Crystal; Case; Functional; Remark; Vertical defect-to-conduction-band transition energy, initial charge 0 [eV]
monoclinic HfO2; fluorine-on-oxygen substitution paired with the oxygen vacancy, O sites with 4 Hf ligands, mean bond length 2.20 Å, and 3 Hf ligands, mean bond length 2.08 Å, net spin moment 0 μB when the charge is +1 and 1 μB when it is 0; r²SCAN; such energies were too low in their lab check; 1.22